DFT results

With RPBE, we obtain for a neutral In vacancy (next to 1 As and 3 P) in In2Ga2AsP3 in R3m (32-atom cell, from the pure elements) a ΔE_f of 3.2 eV.
Calculations on Cu3In2AlO6(100) in C2/m, no. 12 (15.2-Å-thick slab) with PBEsol yield an average nearest-neighbor distance of 1.887 Å, a slab thickness between the outermost nuclei of 13.60 Å and a shortest interatomic distance d_min of 1.790 Å.
Calculations on C54-titanium disilicide(001) (8.5-Å-thick slab) with PET-MAD-S 1.6 (machine-learned potential) yield a γ_surf of 1.9 J/m^2.
With PBE, we obtain for GeSiO4 in P21212 an average volume per atom of 9 A^3/atom.
Calculations on the (11-20) surface of AlBN2 in R3m (8.6 Å film) with PBE yield a CBM depth below vacuum of 2.6 eV.
Calculations on a Cl_S center in 2H-stannic sulfide ((0001)-oriented, in-plane biaxial strain of +1.6%, 1 of 18 sites doped) with r2SCAN+D3(BJ) yield an energy of substitution of -0.2 eV.
With PET-MAD-S 1.6 (machine-learned potential), we obtain for wurtzite aluminium arsenide(10-10) (7.0-Å-thick slab) a γ_surf of 0.7 J/m^2.
With PBE+D2, we obtain for ordered Mg0.5Zn0.5SiN2 in Pc, no. 7 (remark: doubtful: it includes the strain energy of another functional's geometry) an energy relative to the composition-weighted average of ZnSiN2 and MgSiN2 in their Pna21 forms of -8.827 meV atom⁻¹.
With PBE, we obtain for a S_Sb center (next to 3 Al and 1 In) in ordered In0.5Al0.5Sb in R3m, no. 160 (1/14 substitution) a lattice parameter along the a axis of 4.511 Å, a lattice parameter c of 22.38 Å, a mean dopant-site bond length (CN = 4) of 2.636 Å and a change in average atomic volume of -0.883 %.
Calculations on CsLaCdN2(100) in Cmc21, no. 36 (7.4-Å-thick slab) with PBE+D4 yield a valence band maximum below the vacuum level of 2.5 eV.
Calculations on a P_N center (next to 3 Ti and 3 Zr) in HfZrTiN3 in P3m1, no. 156 (1/12 substitution) with PBEsol yield a lattice parameter along the a axis of 3.188 Å, a lattice parameter c of 7.735 Å, a mean dopant-site bond length (CN = 6) of 2.393 Å and a change in average atomic volume of 4.620 %.
With GLLB-SC, we obtain for a free-standing 2D crystal of ordered WSe0.5Te1.5 in C2/m, no. 12 (2-layer stack) a calculated minimum direct energy gap of 1.513 eV.
With PBEsol, we obtain for PtPdGe2(100) in Pmn21, no. 31 (9.1-Å-thick slab) a WF of 4.8 eV.
With LDA, we obtain for a neutral H interstitial in Pd in Fm-3m (27-atom cell) (remark: doubtful) a mean density of states in a window of roughly ±0.4 eV centred on E_F of 1.543 states/eV per atom.
With GW (G0W0@PBEsol), we obtain for ordered In0.5Al0.5P0.75As0.25 in Amm2, no. 38 a calculated E_gap of 1.9 eV.
Calculations on alpha-copper indium selenide(110) (4.1-Å-thick slab) with r2SCAN yield an average nearest-neighbor distance of 2.438 Å, a slab thickness between the outermost nuclei of 2.711 Å and a shortest interatomic distance d_min of 2.328 Å.